At the r2SCAN + a Boltzmann size-effect model level, CsCl-type MgRh ((111)-oriented single crystal, current direction [10-1], completely diffuse boundary scattering at the surfaces) (remark: not checked against measurements; its bulk resistivity comes from a calculation that missed its lab check) shows a ρ(295 K) of a square wire, w = h = 5 nm of 21.4 μΩ cm, a ρ(295 K) of a square wire, w = h = 10 nm of 12.6 μΩ cm and a ρ(295 K) of a square wire, w = h = 20 nm of 8.22 μΩ cm.
At the r2SCAN + a Boltzmann size-effect model level, L21 Ni2ScAl (monocrystalline with (110) top facet, current flow in the plane of that facet and normal to [1-10], zero surface specularity) (remark: not checked against measurements; its bulk resistivity comes from a calculation that missed its lab check) shows a ρ(295 K) of a square wire, w = h = 5 nm of 20.8 μΩ cm, a ρ(295 K) of a square wire, w = h = 10 nm of 17.2 μΩ cm and a ρ(295 K) of a square wire, w = h = 20 nm of 15.4 μΩ cm.
At the r2SCAN + a Boltzmann size-effect model level, cubic Laves phase ZrMo2 ((001)-oriented single crystal, current direction [110], completely diffuse boundary scattering at the surfaces) (remark: not checked against measurements; its bulk resistivity comes from a calculation that missed its lab check) shows a ρ(295 K) of a square wire, w = h = 5 nm of 33.1 μΩ cm, a ρ(295 K) of a square wire, w = h = 10 nm of 23.3 μΩ cm and a ρ(295 K) of a square wire, w = h = 20 nm of 18.1 μΩ cm.
At the r2SCAN + a Boltzmann size-effect model level, Mg2Ni3Si Laves phase (monocrystalline with (0001) top facet, current flow in the plane of that facet and normal to [11-20], zero surface specularity) (remark: not checked against measurements; its bulk resistivity comes from a calculation that missed its lab check) shows a ρ(295 K) of a square wire, w = h = 5 nm of 95.5 μΩ cm, a ρ(295 K) of a square wire, w = h = 10 nm of 60.0 μΩ cm and a ρ(295 K) of a square wire, w = h = 20 nm of 41.4 μΩ cm.
According to PBEsol + a Boltzmann size-effect model, Pd2In3 (P-3m1) (single-crystalline, specularity parameter p = 0, average over crystal orientations) (remark: not checked against measurements; its bulk resistivity comes from a calculation that missed its lab check) has a ρ(295 K) of a square wire, w = h = 5 nm of 39.5 μΩ cm, a ρ(295 K) of a square wire, w = h = 10 nm of 24.4 μΩ cm, a ρ(295 K) of a square wire, w = h = 20 nm of 16.6 μΩ cm and a ρ(295 K) of a square wire, w = h = 50 nm of 12.0 μΩ cm.
According to r2SCAN + a Boltzmann size-effect model, ordered Mg0.5Zn0.5Ag (Fm-3m) ((111)-oriented single crystal, current direction [10-1], completely diffuse boundary scattering at the surfaces) (remark: not checked against measurements; its bulk resistivity comes from a calculation that missed its lab check) has a ρ(295 K) of a square wire, w = h = 5 nm of 24.2 μΩ cm, a ρ(295 K) of a square wire, w = h = 10 nm of 14.3 μΩ cm and a ρ(295 K) of a square wire, w = h = 20 nm of 9.30 μΩ cm.
At the RPBE + a Boltzmann size-effect model level, SrCu2Ga (R-3m) (single-crystalline, specularity parameter p = 0, average over crystal orientations) (remark: not checked against measurements; its bulk resistivity comes from a calculation that missed its lab check) shows a ρ(295 K) of a square wire, w = h = 5 nm of 69.8 μΩ cm, a ρ(295 K) of a square wire, w = h = 10 nm of 49.2 μΩ cm, a ρ(295 K) of a square wire, w = h = 20 nm of 38.8 μΩ cm and a ρ(295 K) of a square wire, w = h = 50 nm of 32.9 μΩ cm.
At the r2SCAN + a Boltzmann size-effect model level, NiCuSb2 (P-3m1) (single-crystalline, specularity parameter p = 0, average over crystal orientations) (remark: not checked against measurements; its bulk resistivity comes from a calculation that missed its lab check) shows a ρ(295 K) of a square wire, w = h = 5 nm of 34.2 μΩ cm, a ρ(295 K) of a square wire, w = h = 10 nm of 21.9 μΩ cm, a ρ(295 K) of a square wire, w = h = 20 nm of 15.6 μΩ cm and a ρ(295 K) of a square wire, w = h = 50 nm of 11.9 μΩ cm.
According to PBEsol + a Boltzmann size-effect model, L12 LaSn3 (Pm-3m) (averaged over orientations, single crystal with fully diffuse surfaces) (remark: not checked against measurements; its bulk resistivity comes from a calculation that missed its lab check; the lattice has imaginary phonons at 295 K in one or more functionals) has a ρ(295 K) of a square wire, w = h = 5 nm of 37.7 μΩ cm, a ρ(295 K) of a square wire, w = h = 10 nm of 28.1 μΩ cm, a ρ(295 K) of a square wire, w = h = 20 nm of 23.4 μΩ cm and a ρ(295 K) of a square wire, w = h = 50 nm of 20.8 μΩ cm.
According to PBEsol + a Boltzmann size-effect model, FeB-type TiSi (Pnma) (averaged over orientations, single crystal with fully diffuse surfaces) (remark: not checked against measurements; its bulk resistivity comes from a calculation that missed its lab check) has a ρ(295 K) of a square wire, w = h = 5 nm of 77.1 μΩ cm, a ρ(295 K) of a square wire, w = h = 10 nm of 48.1 μΩ cm, a ρ(295 K) of a square wire, w = h = 20 nm of 33.3 μΩ cm and a ρ(295 K) of a square wire, w = h = 50 nm of 24.5 μΩ cm.
According to r2SCAN + a Boltzmann size-effect model, CrB-type zirconium monosilicide ((011)-oriented single crystal, current direction [100], completely diffuse boundary scattering at the surfaces) (remark: not checked against measurements; its bulk resistivity comes from a calculation that missed its lab check) has a ρ(295 K) of a square wire, w = h = 5 nm of 74.3 μΩ cm, a ρ(295 K) of a square wire, w = h = 10 nm of 44.3 μΩ cm and a ρ(295 K) of a square wire, w = h = 20 nm of 29.0 μΩ cm.
At the r2SCAN + spin-orbit coupling + a Boltzmann size-effect model level, Ni3Sn (Pmmn) (orientation-averaged, single crystal, fully diffuse surfaces, a < b) (remark: not checked against measurements; its bulk resistivity comes from a calculation that missed its lab check) shows a ρ(295 K) of a square wire, w = h = 5 nm of 29.2 μΩ cm, a ρ(295 K) of a square wire, w = h = 10 nm of 18.6 μΩ cm, a ρ(295 K) of a square wire, w = h = 20 nm of 13.2 μΩ cm and a ρ(295 K) of a square wire, w = h = 50 nm of 10.0 μΩ cm.
According to PBEsol + a Boltzmann size-effect model, ScGe2 (scandium digermanide) (Cmcm) (single-crystalline, specularity parameter p = 0, average over crystal orientations) (remark: not checked against measurements; its bulk resistivity comes from a calculation that missed its lab check) has a ρ(295 K) of a square wire, w = h = 5 nm of 43.5 μΩ cm, a ρ(295 K) of a square wire, w = h = 10 nm of 30.1 μΩ cm, a ρ(295 K) of a square wire, w = h = 20 nm of 23.3 μΩ cm and a ρ(295 K) of a square wire, w = h = 50 nm of 19.5 μΩ cm.
At the r2SCAN + a Boltzmann size-effect model level, Au2InGa2 (P63/mmc) (single-crystalline, specularity parameter p = 0, average over crystal orientations) (remark: not checked against measurements; its bulk resistivity comes from a calculation that missed its lab check) shows a ρ(295 K) of a square wire, w = h = 5 nm of 41.2 μΩ cm, a ρ(295 K) of a square wire, w = h = 10 nm of 27.1 μΩ cm, a ρ(295 K) of a square wire, w = h = 20 nm of 19.9 μΩ cm and a ρ(295 K) of a square wire, w = h = 50 nm of 15.7 μΩ cm.
At the r2SCAN + a Boltzmann size-effect model level, α-ThSi2-type lanthanum disilicide (monocrystalline with (100) top facet, current flow in the plane of that facet and normal to [010], zero surface specularity) (remark: not checked against measurements; its bulk resistivity comes from a calculation that missed its lab check) shows a ρ(295 K) of a square wire, w = h = 5 nm of 59.0 μΩ cm, a ρ(295 K) of a square wire, w = h = 10 nm of 40.8 μΩ cm and a ρ(295 K) of a square wire, w = h = 20 nm of 32.0 μΩ cm.
According to PBEsol + a Boltzmann size-effect model, MgZn2-type ScRu2 (single-crystalline, specularity parameter p = 0, average over crystal orientations) (remark: not checked against measurements; its bulk resistivity comes from a calculation that missed its lab check) has a ρ(295 K) of a square wire, w = h = 5 nm of 81.3 μΩ cm, a ρ(295 K) of a square wire, w = h = 10 nm of 69.6 μΩ cm, a ρ(295 K) of a square wire, w = h = 20 nm of 64.0 μΩ cm and a ρ(295 K) of a square wire, w = h = 50 nm of 60.8 μΩ cm.
According to r2SCAN + a Boltzmann size-effect model, Ti2AlN (P63/mmc) ((11-20)-oriented single crystal, current direction [1-100], completely diffuse boundary scattering at the surfaces) (remark: not checked against measurements; its bulk resistivity comes from a calculation that missed its lab check) has a ρ(295 K) of a square wire, w = h = 5 nm of 36.6 μΩ cm, a ρ(295 K) of a square wire, w = h = 10 nm of 26.1 μΩ cm and a ρ(295 K) of a square wire, w = h = 20 nm of 20.7 μΩ cm.
At the RPBE + a Boltzmann size-effect model level, ScCo2Si2 (I4/mmm) (single-crystalline, specularity parameter p = 0, average over crystal orientations) (remark: not checked against measurements; its bulk resistivity comes from a calculation that missed its lab check) shows a ρ(295 K) of a square wire, w = h = 5 nm of 51.5 μΩ cm, a ρ(295 K) of a square wire, w = h = 10 nm of 35.4 μΩ cm, a ρ(295 K) of a square wire, w = h = 20 nm of 27.2 μΩ cm and a ρ(295 K) of a square wire, w = h = 50 nm of 22.5 μΩ cm.
According to r2SCAN + a Boltzmann size-effect model, B2 ScRu (monocrystalline with (110) top facet, current flow in the plane of that facet and normal to [001], zero surface specularity) (remark: not checked against measurements; its bulk resistivity comes from a calculation that missed its lab check) has a ρ(295 K) of a square wire, w = h = 5 nm of 21.3 μΩ cm, a ρ(295 K) of a square wire, w = h = 10 nm of 14.0 μΩ cm and a ρ(295 K) of a square wire, w = h = 20 nm of 10.2 μΩ cm.
At the r2SCAN + a Boltzmann size-effect model level, Ta3B2 (P4/mbm) ((110)-oriented single crystal, current direction [001], completely diffuse boundary scattering at the surfaces) (remark: not checked against measurements; its bulk resistivity comes from a calculation that missed its lab check) shows a ρ(295 K) of a square wire, w = h = 5 nm of 28.0 μΩ cm, a ρ(295 K) of a square wire, w = h = 10 nm of 17.5 μΩ cm and a ρ(295 K) of a square wire, w = h = 20 nm of 12.0 μΩ cm.
At the r2SCAN + a Boltzmann size-effect model level, RhSi (rhodium silicide) (Pnma) (monocrystalline with (101) top facet, current flow in the plane of that facet and normal to [010], zero surface specularity) (remark: not checked against measurements; its bulk resistivity comes from a calculation that missed its lab check) shows a ρ(295 K) of a square wire, w = h = 5 nm of 303 μΩ cm, a ρ(295 K) of a square wire, w = h = 10 nm of 222 μΩ cm and a ρ(295 K) of a square wire, w = h = 20 nm of 182 μΩ cm.
According to r2SCAN + a Boltzmann size-effect model, Pd2Be (I4/mmm) ((110)-oriented single crystal, current direction [1-10], completely diffuse boundary scattering at the surfaces) (remark: not checked against measurements; its bulk resistivity comes from a calculation that missed its lab check) has a ρ(295 K) of a square wire, w = h = 5 nm of 21.4 μΩ cm, a ρ(295 K) of a square wire, w = h = 10 nm of 12.3 μΩ cm and a ρ(295 K) of a square wire, w = h = 20 nm of 7.57 μΩ cm.
According to r2SCAN + a Boltzmann size-effect model, LuNi2Ge2 (I4/mmm) ((111) top surface, current in that plane and perpendicular to [1-10], single crystal with fully diffuse surfaces) (remark: not checked against measurements; its bulk resistivity comes from a calculation that missed its lab check) has a ρ(295 K) of a square wire, w = h = 5 nm of 31.2 μΩ cm, a ρ(295 K) of a square wire, w = h = 10 nm of 23.9 μΩ cm and a ρ(295 K) of a square wire, w = h = 20 nm of 20.2 μΩ cm.
At the r2SCAN + a Boltzmann size-effect model level, B1 yttrium monosulfide ((001)-oriented single crystal, current direction [110], completely diffuse boundary scattering at the surfaces) (remark: not checked against measurements; its bulk resistivity comes from a calculation that missed its lab check) shows a ρ(295 K) of a square wire, w = h = 5 nm of 43.4 μΩ cm, a ρ(295 K) of a square wire, w = h = 10 nm of 32.9 μΩ cm and a ρ(295 K) of a square wire, w = h = 20 nm of 28.0 μΩ cm.